DFT results

According to Stillinger-Weber (force field), ordered Cd0.6Zn0.4Se0.8Te0.2 (space group Imm2) has a bulk modulus B of 59 GPa.

At the DFT (PBEsol) level, Mg3TaRh4 (space group R-3m) shows a bulk modulus B of 159 GPa.

According to PET-OMAD-S (machine-learned potential), ordered Hf0.5Zr0.5GeSb (space group Imma) has a bulk modulus B of 102 GPa.

At the MN15-L level, ordered TlGaSe1.5Te0.5 (space group R3m) shows a theoretical minimum direct energy gap of 0.337 eV.